With RPBE, we obtain for H at the Σ3 (112)[1-10] symmetric tilt grain boundary in fcc Cu (1.6 solute atoms per nm²) (remark: the same calculation in r2SCAN missed its lab check) a segregation energy from its most stable site in bulk Cu (negative if bound) (most stable site) of -0.05 eV.